We ran rev-vdW-DF2 on the reaction Al(CH3CH(CH2)CH3)3Cl* → Al(CH3CH(CH2)CH3)3* + Cl* on Al/Rh-terminated RhAl(110) (remark: this method missed its lab check; the barrier may be too low, as DFT didn't follow the whole path) and found that its activation barrier relative to the adsorbed reactant is 0.42 eV.
We ran r2SCAN on Cr_i in tetragonal lead titanate (P4mm) (remark: this charge state isn't settled) and found that its shortest Cr–O bond length, q = 0 is 1.94 Å.
When the Ti + Zr system (two neutral atoms in free space) (lowest electronic state found, spin-unrestricted) is calculated with scalar-relativistic r2SCAN, the ⟨S^2⟩ at 2 Å separation is 2.01.
We ran B2GP-PLYP-D3(BJ)//ωB97X-D3(BJ) on electron-impact cracking of CrOCl4 gas to CrCl4⁺ + O + 2e⁻ (remark: not checked against measurements; spin-contaminated) and found that its thermodynamic threshold energy at 0 K is 11.93 eV.
We ran r2SCAN+rVV10 on wurtzite GaN doped with 16.7% In on the cation sites ((0001) film at -3% biaxial strain, one quasi-random Ga40In8N48 cell, single domain) and found that its clamped-ion piezoelectric constant e33 is -0.95 C m⁻², its e33 (internal-strain contribution) is 1.51 C m⁻² and its clamped-ion elastic stiffness C33 is 489 GPa.
We ran scalar-relativistic MP2 on the Na + Hg system (two neutral atoms in free space) (lowest electronic state found, relative to the separate atoms) (remark: not checked against measurements) and found that its interaction energy at a separation of 0.5 Å is 1336.6 eV, its interaction energy at a separation of 0.6 Å is 747.0 eV, its interaction energy at a separation of 0.7 Å is 442.6 eV, its interaction energy at a separation of 0.9 Å is 176.5 eV, its interaction energy at a separation of 1 Å is 115.7 eV and its interaction energy at a separation of 1.1 Å is 76.51 eV.
We ran TASK on r2SCAN geometries on 4H-SiC (P63mc) with Bi on 2.08% of the C sites (1.0×10²¹ cm⁻³) (periodic array of neutral dopants, site beside 4 Si (hexagonal), at the undoped r2SCAN lattice, site symmetry 3m, no spin-orbit coupling) (remark: not checked against measurements; another form is close in energy, and other methods may prefer it; its carriers are neither clearly free nor bound; the valence band edge is ill-defined) and found that its energy shift upon doping of the lowest component of the split valence band maximum is -0.304 eV, its spectral weight of the lowest sublevel of the split valence band edge is 50 %, its dopant-induced energy shift of the second-lowest-lying state split from the valence-band edge is 0.458 eV and its spectral weight of the second-lowest sublevel of the split valence band edge is 44 %.
We ran r2SCAN on Cd-doped ZnO (P63mc, 6.25% of Zn sites substituted, 2.6×10²¹ cm⁻³) (periodic array of neutral dopants, at the undoped r2SCAN lattice, no spin-orbit coupling) (remark: not checked against measurements) and found that its electron–dopant scattering potential (rms matrix element × cell volume) for states 0.60 Å⁻¹ apart and 1.05 eV from the band edge is 42 eV Å³.
We ran r2SCAN+rVV10 on EtOH adsorbed on Si(100)-(2×1), with one NH2 and one H on each dimer, and every NH2 on the same side of the row (coverage 0.85 per nm², intact) (remark: not checked against measurements) and found that its Ead (negative values indicate attraction to the surface) is -0.64 eV.
We ran r2SCAN on r2SCAN+rVV10 geometries on intact adsorbed ClF3 on a-SiO2 functionalized with OH at 4.1 groups/nm² (coverage 0.69 per nm²) (remark: one small patch, and a learned potential made the glass; the surface is metastable, as it has a lower form) and found that its ΔE_vac relative to the adsorbate-free surface is 0.11 eV.
When an O atom (bonded to 4 In; 3.25 Å from the defect) at an O vacancy holding one H (charge +1; as H on metal; the missing O was bonded to 2 In, 1 Ga and 1 Zn; nearest metals Ga at 1.9 Å, Zn at 2.5 Å, In at 2.7 Å, In at 3.1 Å and In at 3.6 Å) in a-InGaZnO (In:Ga:Zn = 3:2:1) is calculated with r2SCAN (remark: not checked against measurements; a learned potential made the glass; without the cell's charged background, about 0.2 eV higher per unit of positive charge; with the core hole its sign may differ), the initial-state O 1s core-level binding energy shift relative to the O average in the defect-free film is -0.42 eV and the O 1s BE shift (initial state only, same atom, defective minus pristine) is 0.03 eV.
When Br in place of one Si atom 0.4 Å below the Si-terminated NbSi2(10-12) surface (Br relaxes off the site) is calculated with RPBE on rescaled rev-vdW-DF2 geometries (remark: the same calculation in rev-vdW-DF2 missed its lab check on pure metals), the reaction energy for substituting Br for Si, consuming HBr(g) and yielding ½ H2(g) and Si(s) is -0.76 eV and the segregation energy relative to the equivalent site 4.1 Å below the surface (negative if this site is favored) is -4.25 eV.
We ran ωB97X-D3(BJ) on the gas-phase ligand exchange Zn(C2H5)2 + BH3 → ZnH(C2H5) + BH2CH2CH3 and found that its Zn–H internuclear separation for the new bond in the first-listed product is 1.54 Å, its Mayer bond index for the Zn-H bond formed in the first product is 0.94, its Zn Hirshfeld charge (first product) is 0.41 e, its length of the new boron–carbon bond in the second reaction product is 1.56 Å, its Mayer bond order of the second product's new boron–carbon bond is 1.10 and its partial atomic charge of boron in the second product (Hirshfeld method) is 0.17 e.
When the reaction [C2H5O]* + Ru(tmm)(CO)3 → [C2H5O]Ru(tmm)(CO)2* + CO (Ru(tmm)(CO)3 = tricarbonyl(trimethylenemethane)ruthenium) at a full inhibitor layer of ethanol (bound by EtOH + OH* → C2H5O* + H2O; 5.4 per nm²) on amorphous Al2O3 with 7.2 OH per 100 Å² of surface (1.11 nm² cell, gas at 10 Pa) is calculated with transition-state theory on ωB97M-V//r2SCAN+rVV10 (remark: not checked against measurements; one patch of a glass that a learned potential made; the slab has a lower form; with estimated vibrations), the log10(net TOF / s⁻¹) at 150 °C, without competing reactions is -17.2, the log10(net TOF / s⁻¹) at 250 °C, without competing reactions is -14.2 and the log10(net TOF / s⁻¹) at 350 °C, without competing reactions is -12.2.
When the sublimation Zr2(thd)2(OiPr)6(s) → Zr2(thd)2(OiPr)6(g) (molecular crystal, space group P-1, 1 formula unit per primitive cell, an ordered model of a disordered crystal) is calculated with r2SCAN+rVV10//rev-vdW-DF2 (remark: the same calculation in rev-vdW-DF2 missed its lab check on differences between like compounds), the static-lattice sublimation energy is 202.0 kJ mol⁻¹ and the enthalpy of sublimation at 298 K is 200.2 kJ mol⁻¹.
When the reaction Si3H8* → SiH3SiHSiH3* + H* on Si-terminated tetragonal WSi2(112) is calculated with r2SCAN+rVV10//rev-vdW-DF2 (remark: the same calculation in rev-vdW-DF2 missed its lab check), the activation barrier relative to the adsorbed reactant is 0.32 eV and the transition-state energy relative to the gas-phase reactant is -0.20 eV.
We ran transition-state theory on HSE06-D3(BJ)//r2SCAN+rVV10 on the reaction [C2F3O2]* + Hf(NMe2)4 → NMe2* + [C2F3O2]Hf(NMe2)3 (Hf(NMe2)4 = tetrakis(dimethylamido)hafnium) at a full inhibitor layer of CF3COOH (bound by CF3COOH + NH2* → C2O2F3* + NH3; 3.4 per nm²), less one molecule per cell, on a-Si3N4 with 4.3 NH2/nm² and 4.3 NH/nm² (1.16 nm² cell, gas at 10 Pa) (remark: not checked against measurements; an unconfirmed saddle; its edge-sharing tetrahedra may be unusually reactive; one patch of a glass that a learned potential made; the slab has a lower form; with estimated vibrations) and found that its log10(net TOF / s⁻¹) at 150 °C, without competing reactions is -25.3, its log10(net TOF / s⁻¹) at 250 °C, without competing reactions is -21.6 and its log10(net TOF / s⁻¹) at 350 °C, without competing reactions is -19.1.
When a suspended (110)-oriented film, 2.92 nm in thickness, of tungsten (Im-3m) (13 atomic layers, 300 K, current along [1-1-1]) is calculated with PBEsol + non-self-consistent spin-orbit coupling on rescaled r2SCAN geometries (remark: not checked against measurements), the width-normalized ballistic conductance at ΔEF = -0.2 eV is 33.0 G₀/nm, the width-normalized ballistic conductance at ΔEF = -0.1 eV is 33.6 G₀/nm, the width-normalized ballistic conductance at ΔEF = +0.1 eV is 37.5 G₀/nm and the width-normalized ballistic conductance at ΔEF = +0.2 eV is 40.1 G₀/nm.
We ran r2SCAN on an O atom (neighbours Ga at 1.94 Å (which has 4 O), Ga at 1.94 Å (4 O), Zn at 2.11 Å (4 O), In at 2.24 Å (5 O); 3.72 Å from the defect) at an O vacancy (charge +2; the missing O was bonded to 2 In, 1 Ga and 1 Zn; nearest metals Ga at 2.1 Å, In at 2.3 Å, Zn at 2.5 Å, In at 2.7 Å and Ga at 3.6 Å) in amorphous In-Ga-Zn oxide (In:Ga:Zn = 1:3:2) (remark: such values missed their lab check; a learned potential made the glass; includes a lasting rearrangement of the glass) and found that its C_Q (e²qQ/h) of ¹⁷O is -2.38 MHz and its quadrupolar asymmetry is 0.49.
When the reaction Si-CH3 + H2S → Si-SH + CH4 of one molecule with one Si-CH3 bond in organosilicate glass (SiCOH) with two methyl groups to three Si (modelled as Si27C18O45H54) (mean over 3 typical bonds) is calculated with PBE0-D3(BJ) on r2SCAN+rVV10 geometries (remark: the same calculation in r2SCAN+rVV10 missed its lab check on reaction energies; the glass is a bond-switching model), the reaction energy ΔE (from the isolated molecule and bare glass, byproduct released as gas, negative if favorable) is -0.67 eV.
We ran CCSD(T)//ωB97X-D3(BJ) on the insertion reaction B(CH3)3 + SiH2 → CH3B(CH3)SiH2CH3 in the gas phase and found that its reaction enthalpy ΔHr (298 K) is -191.9 kJ mol⁻¹.
We ran ωB97M-V//ωB97X-D3(BJ) on electron-impact cracking of AlClBr2 gas to AlBr2⁺ + Cl + 2e⁻ (remark: not checked against measurements) and found that its thermodynamic threshold energy at 0 K is 12.43 eV.
We ran DD-RSH-CAM on B_W in 2H-tungsten diselenide (remark: this method missed its lab check on levels) and found that its zero-phonon energy for electron capture at a centre of charge 0 is 0.93 eV, its lattice relaxation energy for electron capture by the 0 charge state is 0.10 eV, its average vibrational quantum for electron capture by a centre of charge 0 is 17 meV, its lower bound on the electron–phonon coupling strength (Huang–Rhys S) for electron capture at defect charge 0 is 5.7, its classical activation energy for non-radiative electron capture by a centre of charge 0 is 1.73 eV and its emission peak energy for radiative electron capture in charge state 0 is 0.83 eV.
When an O atom (bonded to 3 In and 1 Zn; 3.07 Å from the defect) at an O vacancy (charge +2; the missing O was bonded to 3 In and 1 Zn; nearest metals In at 2.1 Å, In at 2.4 Å, Zn at 2.5 Å, In at 2.8 Å and Zn at 3.1 Å) in amorphous In-Ga-Zn oxide (In:Ga:Zn = 2:1:1) is calculated with r2SCAN (remark: such values missed their lab check; a learned potential made the glass; includes a lasting rearrangement of the glass; the sign means little, as η is near 1), the C_Q (e²qQ/h) of ¹⁷O is -1.30 MHz and the quadrupolar asymmetry is 0.96.
We ran r2SCAN on HSE06 geometries on Hf_i in monoclinic hafnium oxide (charge -1, spin 1/2, about C1 symmetry, nucleus: O with 4 Hf at 2.10 to 2.26 Å, 3.26 Å from the atom with the most spin) and found that its ¹⁷O quadrupole coupling constant is -1.01 MHz and its Voronoi atomic spin population ρ is 0.062 electrons.
When an O vacancy in amorphous InGaZnO4 (cooled at 270 K/ps) is calculated with HSE06 (remark: a learned potential made the glass; not checked against measurements; the RPA puts such levels lower in energy; some of its traps are shallow in r2SCAN, and may ionise in a larger cell), the standard deviation among sites of the thermodynamic charge transition level (+2/0) is 0.37 eV, the std. dev. of ε(+2/0) across sites, each charge state taken after any hop to lower energy is 0.36 eV and the SD over sites of the +2/0 charge transition level, without a site change between charge states is 0.32 eV.
When electron-impact cracking of SiFI2 gas to SiI2⁺ + F + 2e⁻ is calculated with CCSD(T)//ωB97X-D3(BJ) (remark: not checked against measurements), the thermodynamic threshold energy at 0 K is 13.36 eV.
When gaseous SiH3(OSiMe3)⁺ (doublet, cation of: (trimethylsiloxy)silane) is calculated with ωB97X-D3(BJ), the silicon–hydrogen distance (centre to ligand) is 1.479 Å, the silicon–oxygen distance (centre to ligand) is 1.680 Å, the H-Si-H angle (at the central atom) is 112 degrees, the smallest H-Si-O angle (at the central atom) is 106 degrees and the largest H-Si-O angle (at the central atom) is 107 degrees.
We ran r2SCAN on hcp Zr (10-11)[1-210] symmetric tilt grain boundary (remark: not checked against measurements) and found that its ideal work of cleavage of the bulk crystal on the GB planes is 3.40 J/m2.
We ran PBE0-D3(BJ)//ωB97X-D3(BJ) on the BClBr⁻ + Br dissociation channel of electron attachment to an isolated BClBr2 molecule (remark: not checked against measurements) and found that its thermodynamic threshold energy at 0 K is 2.89 eV.
We ran r2SCAN on C_Si–H_i in 4H-silicon carbide (in its lowest form at each charge) (remark: not checked against measurements) and found that its defect relaxation volume for q = 0 is -2.7 Å3, its rate of change of formation energy with (001) in-plane biaxial tensile strain at charge 0 is 1 meV/%, its minimum ∂E_form/∂ε over orientations, uniaxial tension along [100] with lateral relaxation, charge state 0 is -58 meV/% and its strain sensitivity of the defect formation energy under [100] uniaxial tensile stress, signed maximum over orientations (q = 0) is 116 meV/%.
When the reaction cyclo[C(C(C)(CH2))CCHC(CH3)(O)CHCH]* + O* → cyclo[C(C(C)(CH2))CCC(CH3)(O)CHCH]* + OH* on Ru(10-11) is calculated with rev-vdW-DF2 (remark: the barrier may be too low, as DFT didn't follow the whole path), the dTS(C-H), breaking bond is 1.53 Å, the H···O distance in the TS geometry (bond making) is 1.09 Å, the modulus of the imaginary harmonic frequency of the transition structure on a rigid slab is 579 1/cm, the net Bader charge on the adsorbate in the activated complex is -2.21 e and the ΔZPE‡ (forward) is -0.08 eV.